1. HfZrO4 in Pc, La on Hf's site, polar orthorhombic phase, Hf and Zr in alternate (001) planes, charge +2, spin 3/2, about C1 symmetry, nucleus: Zr with 7 O at 2.03 to 2.28 Å, 8.26 Å from the atom with the most spin: r²SCAN on HSE06 geometries (remark: a lower, rearranged state exists; the defect's images may have set the spin's place; the isotropic part lacks core polarization; in a test radical the isotropic part was over 25% off the all-electron value) Zr-91 spin-dipolar hyperfine constant A_dip (A∥ = A_iso + 2A_dip) -1.91 MHz
2. monoclinic zirconia, defect pair of an O vacancy defect and Cl on the O site, charge 0, spin 1/2, on the O site with 3 Zr at a mean 2.09 Å and the O site with 3 Zr at a mean 2.09 Å, about C1 symmetry, nucleus: Zr with 7 O at 2.07 to 2.27 Å, 3.09 Å from the atom with the most spin: PBEsol on HSE06 geometries (remark: hardly checked against measurements for such a metal; the orbital term is left out, and may be large; the isotropic part lacks core polarization) Zr-91 spin-dipolar hyperfine constant A_dip (A∥ = A_iso + 2A_dip) -6.92 MHz